Simulation summary

bare AlN(10-10), surface N atom (bonded to 3 Al, and to Mg of the adsorbate; 0.1 Å above the adsorbate-free surface's top heavy atom; one of 2 alike) beside intact adsorbed MgCp2, coverage 1.08 per nm² / HSE06 ΔSCF on r2SCAN+rVV10 geometries (remark: its lab check passed, but had no case like this; partly dissociated, with a bond stretched by over 18%) / N 1s binding energy (referenced to the vacuum level of the adsorbate-free surface, calibrated to one measured line) 400.82 eV / N 1s relative binding energy (substrate line set to zero) -0.30 eV
reaction Mo(N(CH3)2)(NH2)* + H* → Mo(NH2)* + HN(CH3)2* on Mo/N-terminated β-Mo2N(001) / harmonic transition-state theory on optB88-vdW//rev-vdW-DF2 (remark: the same calculation in rev-vdW-DF2 missed its lab check on barriers; the saddle is only one stage's, and another may be higher; DFT didn't follow the whole path) / log10 of the forward rate constant in s⁻¹ at 200 °C, per site at unit coverages -5.6 / log10 of the forward rate constant in s⁻¹ at 300 °C, per site at unit coverages -2.3 / log10 of the forward rate constant in s⁻¹ at 400 °C, per site at unit coverages 0.1 / log10 kb (s⁻¹ per site, unit coverages) at 300 °C 8.3
clean Mo(110), bis(ethylcyclopentadienyl)ruthenium adsorbed on a full inhibitor layer of acetylacetone (enol) (bound by Hacac → C5H7O2* + ½ H2; 3.3 per nm²), less one molecule per cell,, 1.54 nm² surface unit cell, gas-phase pressure of 10 Pa / transition-state theory on optB88-vdW//r2SCAN+rVV10 (remark: not checked against measurements; with estimated vibrations) / base-10 logarithm of the equilibrium fractional coverage of the intact adsorbate at 250 °C, without reactions -5.7
F-doped silicon oxide (SiOF) with 7 at.% F (amorphous Si₃₆F₈O₆₈ model), reaction Si-O + H2 → Si-H + H-O of one molecule with one Si-O bond, at a typical Si–O–Si linkage of 142°, breaking bond 1.62 Å, target Si bonded to 4 O, leaving O to 2 Si / PBE0-D3(BJ) on r2SCAN+rVV10 geometries (remark: the same calculation in r2SCAN+rVV10 missed its lab check on reaction energies; the glass is a bond-switching model) / reaction energy relative to the gas-phase molecule and the pristine glass (negative = exothermic) 1.06 eV
Al(CH₃)₂ adsorbed on the Cu-precovered Al-terminated θ-CuAl₂(001) surface (21.9 Cu atoms/nm²), slab cell with a surface area of 1.46 nm² / optB88-vdW//rev-vdW-DF2 (remark: the same calculation in rev-vdW-DF2 missed its lab check on clean surfaces; the surface itself rearranges; the layer rearranges into a lower form than its reference; an adsorbed state may be short-lived; the layer has a lower arrangement that the search missed; the layer is metastable) / E_form (ref. Al(s), CH₄(g), H₂(g)) -0.17 eV / weakening of adsorption relative to the clean surface (positive if weaker) -0.83 eV
the gas-phase dissociative ionization e⁻ + BCl(NMe3) → B(NMe3) + Cl⁺ + 2 e⁻ / ωB97M-V//ωB97X-D3(BJ) (remark: not checked against measurements) / thermochemical threshold at 0 K 17.93 eV
initially bare RuAl(110), after adsorbing 12.0 I per nm², 1.00 nm² cell / r2SCAN+rVV10 (remark: a rebuilt layer, which a real surface needn't reach; from a provisional projection; r2SCAN+rVV10's magnetism here may be an artefact) / pre-modification mean ICOHP of the back bonds to Ru that survive, at surface Al that becomes bonded to 1 added I -1.87 eV / post-modification mean ICOHP of surviving back bonds to Ru at surface Al bonded to 1 added I -1.92 eV
β-silicon nitride, manganese on the silicon site, charge -1, spin 2, about Cs symmetry, nucleus: Si with 4 N at 1.70 to 1.74 Å, 2.99 Å from the atom with the most spin / DD-PBE0 on HSE06 geometries / spin-up minus spin-down electron count in the atom's Voronoi cell 0.006 electrons
V_O near the SiO₂/4H-SiC interface, polar (0001) and (000-1) faces, 3.1 Å into the amorphous SiO2 from interface 1, the Si face, (0001), of 4H-SiC against SiO2, total charge 0, reaction: Si-Si + H2O → Si-OH + H-Si / HISS (remark: one path at one site in one model; not checked against measurements) / EIS − E(site⁰) − E(H₂O, gas) -0.01 eV / final-state energy on the reaction path, measured from the unreacted neutral site and isolated H₂O -0.95 eV
a-HfO₂ (6.7 OH/nm²), reaction [C5H9O2]* + HfCp(NMe2)3 → NMe2* + [C5H9O2]Hf(C5H5)(NMe2)2* (HfCp(NMe2)3 = (cyclopentadienyl)tris(dimethylamido)hafnium) at a full inhibitor layer of pivalic acid (bound by tBuCOOH + OH* → C5H9O2* + H2O; 3.3 per nm²), less one molecule per cell,, in-plane cell area 1.19 nm² / rev-vdW-DF2//r2SCAN+rVV10 (remark: not checked against measurements; a product has no bond to the surface, and might desorb; one patch of a glass that a learned potential made) / E(adsorbed products) − E(separated reactants) -0.73 eV
TiSi₂ (titanium disilicide) [Fddd, no. 70], tin on the silicon site, chemical potentials bounded by the elemental phases or spontaneous vacancy formation, competing compounds not considered / RPBE on r2SCAN geometries (remark: not checked against measurements) / solution energy of Sn under Ti-rich conditions, relative to bulk Sn 0.58 eV / solution energy of Sn under Si-rich conditions, relative to bulk Sn 1.35 eV
Cu-doped stepped Rh(211) (one dopant atom on the Rh site 0.7 Å below the surface) / rev-vdW-DF2 / signed vertical distance of Cu above the clean slab's top atoms -0.66 Å / Cu displacement from the ideal lattice site 0.09 Å / minimum Cu–Rh interatomic distance 2.62 Å / AIM atomic charge q_Cu 0.18 e / maximum atomic displacement d_max in the host 0.05 Å
amorphous Ga-Zn oxide (Ga:Zn = 2:1), O atom (bonded to 2 Ga and 2 Zn; 2.58 Å from the defect) at an O vacancy holding one H (charge -1; as H on metal; the missing O was bonded to 3 Ga; nearest metals Ga at 1.8 Å, Ga at 2.4 Å, Ga at 2.5 Å, Ga at 2.6 Å and Zn at 3.0 Å) / HSE06 on r2SCAN geometries (remark: such values missed their lab check; a learned potential made the glass; metals trap two of the electrons, and in HSE06 such forms are almost never as stable as charge +1) / nuclear quadrupole coupling constant C_Q of ¹⁷O 2.73 MHz
clean Cu(111), bis(ethylcyclopentadienyl)ruthenium adsorbed on a full inhibitor layer of butylphosphonic acid (bound by BuPO3H2 → PC4H10O3* + ½ H2; 5.4 per nm²), in-plane cell area 1.48 nm² / rev-vdW-DF2//r2SCAN+rVV10 (remark: not checked against measurements) / adsorption energy for molecular (undissociated) adsorption, negative if favorable -0.52 eV
Si (Fd-3m) with Sb on 3.12% of the Si sites (1.5×10²¹ cm⁻³), periodic array of neutral dopants, at the undoped r2SCAN lattice, no spin-orbit coupling / LAK on r2SCAN geometries (remark: the same calculation in HSE06 missed its lab check) / Fermi level with the valence band maximum set to zero 1.449 eV / electron Drude effective mass 0.386 m₀ / unscreened plasma energy ħω_p 2.35 eV
encounter complex for gas-phase conversion of Pt(CH₂CHCH₂)₂ and Zn(C₂H₅)₂ into Pt(CH₂CHCH₂)(C₂H₅) and Zn(CH₂CHCH₂)(C₂H₅) by ligand exchange, calculated as a singlet / ωB97X-D3(BJ) / Pt–C distance (bond broken in the reaction) 2.13 Å / Mayer bond order (MBO) of the Pt–C bond cleaved during the reaction 1.80 / Zn–C distance (bond broken in the reaction) 1.97 Å / Mayer bond order (MBO) of the Zn–C bond cleaved during the reaction 0.96 / Pt-C bond distance (bond that forms during the reaction) 3.53 Å / bond order (Mayer) of the Pt–C bond formed on going from reactants to products 0.00
glassy phosphosilicate network of composition Si₃₂P₄O₇₄ with 0.125 P atoms per Si, reaction P-O + HCl → P-Cl + H-O of one molecule with one P-O bond, bond with min. ETS among those tested / r2SCAN+rVV10 (remark: barely checked against measurements; the glass is a bond-switching model; probably about 0.2 eV too low, to judge by coupled cluster on molecules; a higher saddle may lie on the way) / barrier to reaction from the molecule's energetically most favourable state beside the bond 1.52 eV
gas-phase dissociation SnCl(OEt)⁻ → SnCl⁻ + OEt / ωB97M-V//ωB97X-D3(BJ) (remark: not checked against measurements; a structure keeps a stray imaginary mode) / ΔE_diss(0 K) 3.15 eV
HfSiO₄ (hafnium silicate) [I4₁/amd, no. 141], phosphorus on the silicon site, defect charge of +1 / DFT-r2SCAN (remark: such values missed their lab check) / mean initial-state O 1s binding energy shift of 4 atoms at 1.5 Å from the defect centre, relative to the pristine crystal 1.27 eV / mean initial-state O 1s binding energy shift of 4 atoms at 3.3 Å from the defect centre, relative to the pristine crystal 0.32 eV / mean initial-state O 1s binding energy shift of 5 atoms at 3.5 Å from the defect centre, relative to the pristine crystal 0.28 eV
hydrogenated amorphous silicon carbonitride (a-SiCN:H, 39 at.% H, Si₃₆N₂₂C₂₈H₅₄ cell), reaction Si-N + H2O → Si-OH + H-N of one molecule with one Si-N bond, single site selected for low TS energy: bond length 1.77 Å, attacked Si bound to 2 N and 2 C, leaving N bound to 1 H and 2 Si at 116° and 118° to the breaking bond / rev-vdW-DF2 on r2SCAN+rVV10 geometries (remark: not checked against measurements; the glass is a bond-switching model) / pre-reaction complex (PRC) formation energy from the free gas molecule and the empty glass host -0.41 eV
Ni2Si [Pnma], (110) surface, outer planes as cut: Si/Si/Ni/Ni at depths of 0.0/0.2/0.4/0.7 Å, axes: 5.0 × 3.7 × 7.0 Å / RPBE//rev-vdW-DF2 (remark: not checked against measurements) / surface energy γ (at mid-range chemical potentials) 1.78 J/m^2
the aqueous equilibrium [Co(H2O)6]²⁺ + C10H12N2O8⁴⁻ ⇌ [Co(C10H12N2O8)(H2O)]²⁻ + 5 H2O, ligand, in any protonation state: ethylenediaminetetraacetate / ωB97M-V/C-PCM//B3LYP-D4 with no outer waters (remark: the same calculation in ωB97M-V/SMD missed its lab check) / log10 of the stability constant at 25 °C 54.8
germanium–selenium neutral-atom pair in isolation, lowest-energy state found, zero impact parameter, as a function of c.m. collision energy / scalar-relativistic Hartree-Fock (remark: not checked against measurements) / turning-point distance for a collision energy of 1 eV 1.720 Å / turning-point distance for a collision energy of 3 eV 1.654 Å / turning-point distance for a collision energy of 10 eV 1.508 Å / turning-point distance for a collision energy of 30 eV 1.304 Å / turning-point distance for a collision energy of 100 eV 1.035 Å / turning-point distance for a collision energy of 300 eV 0.810 Å
fluorite-type nickel disilicide, (001) single crystal, transport along [110], fully diffuse surface scattering (p = 0) / r2SCAN + a Boltzmann size-effect model (remark: not checked against measurements; its bulk resistivity comes from a calculation that missed its lab check) / resistivity at 295 K for a film thickness of 5 nm 21.9 μΩ-cm / resistivity at 295 K for a film thickness of 10 nm 17.2 μΩ-cm / resistivity at 295 K for a film thickness of 20 nm 14.4 μΩ-cm
calcium- and titanium-codoped wurtzite Al₀.₇₅Sc₀.₂₅N, with 8.33% and 8.33% of cation sites occupied, respectively, single-domain, fully relaxed Al₂₈Sc₁₂Ti₄Ca₄N₄₈ supercell, one special quasi-random structure / DFT-r2SCAN (remark: not checked against measurements) / elastic constant C11 281 GPa / elastic constant C12 144 GPa / elastic constant C13 124 GPa / elastic constant C33 205 GPa / elastic constant C44 94 GPa
3C-silicon carbide, lanthanum on the silicon site, charge -1, defect conc. 1E20 cm-3, w/o free-carrier scattering / r2SCAN + T-matrix and Boltzmann transport (remark: this method missed its lab check on dopants that give free carriers; the defect's scattering is probably a little low; may not be converged in the phonon mesh) / lattice thermal conductivity at room temperature with defect scattering from force-constant changes only 223 W m⁻¹ K⁻¹
an O vacancy in amorphous Ga-Zn oxide (Ga:Zn = 1:2) / DFT-HSE06 (remark: a learned potential made the glass; not checked against measurements; the RPA puts such levels lower in energy) / site-to-site standard deviation of the +2/0 thermodynamic transition level 0.25 eV / standard deviation of the (+2/0) charge transition level over sites, after any downhill hop in each charge state 0.23 eV / standard deviation among sites of the +2/0 charge transition level, both charge states confined to one site 0.23 eV
bare Co(0001), TiCl4 adsorbed, 0.84 nm² cell, gas at 10 Pa / transition-state theory on r2SCAN+rVV10 / base-10 logarithm of the equilibrium fractional coverage of the intact adsorbate at 250 °C, without reactions 0.0
tetragonal barium titanate [P4mm, no. 99], copper on the titanium site / r2SCAN with HSE06 band edges (remark: the perfect host is probably unstable at 0 K; this method missed its lab check on levels) / ZPL position for electron capture by a center of charge -1 2.12 eV / Franck-Condon shift dFC for capture of an electron by a center of charge -1 1.00 eV / avg. phonon energy (e⁻ capture at q = -1) 65 meV / lower bound on the Huang–Rhys factor S for electron capture in charge state -1 15.5 / classical electron capture barrier ΔEb (initial charge -1) 0.32 eV / PL band width W(300 K) for electron capture by the -1 state 0.65 eV
otherwise adsorbate-free Si(001)-(2×1), reaction Si2H5* → SiH2* + SiH3* (decomposition of an adsorbed fragment; the group's SiH3 moves to a surface Si atom that is three or more bonds from its site, and its Si atom bonds to a surface Si atom that is bonded to its site) at neighbouring atoms of two dimers in one row (Si-Si2H5 and Si-H), in-plane supercell area 2.36 nm² / transition-state theory on RPBE//r2SCAN+rVV10 (remark: r2SCAN+rVV10 missed its lab check on barriers; a bare dimer is flat rather than buckled in some state; a spin crossing wasn't calculated; an unconfirmed saddle) / log₁₀ of the first-order rate constant for barrier crossing at 400 °C, in s⁻¹ 4.6 / log₁₀ of the first-order rate constant for barrier crossing at 600 °C, in s⁻¹ 6.5 / log₁₀ of the first-order rate constant for barrier crossing at 800 °C, in s⁻¹ 7.7 / log₁₀ of the first-order rate constant for barrier crossing at 1000 °C, in s⁻¹ 8.5
N_O defect in a-In-Ga-Zn-O with a cation ratio of In:Ga:Zn = 1:4:1, site: O, original first shell: 3 Ga at 1.85/1.90/2.13 Å + 1 Zn at 2.20 Å / HSE06 (relaxed in HSE06) (remark: a learned potential made the glass; not checked against measurements, and a related check on crystals missed; the RPA puts such levels lower in energy; one site in one model; includes a lasting rearrangement of the glass) / (1−/1+) defect level below the bottom of the conduction band 0.87 eV
gas-phase reaction MoF6 + SiH4 → MoHF5 + SiH3F / PBE0-D3(BJ) / magnitude of the imaginary frequency at the transition state 242 cm^-1 / length of the Si-H bond being cleaved at the first-order saddle point 1.613 Å / length of the Mo-F bond being cleaved at the first-order saddle point 2.020 Å / dTS(Mo-H), forming bond 1.850 Å / dTS(F-Si), forming bond 1.993 Å